Simulation summary

* fluorinated m-HfO2(-111) slab with F coverage of 18.3 nm⁻², one impact of a neutral 5 eV Cl atom, incident along the normal, on a line that passes 1.14 Å from F 1.0 Å above the top and 1.30 Å from Hf 0.5 Å below the top, slab at 0 K: r²SCAN molecular dynamics (remark: not checked against measurements; the total energy wasn't well conserved; one trajectory, not a mean) final translational energy E_f of scattered Cl 0.34 eV, fraction of incident energy retained by the reflected Cl 6.8 %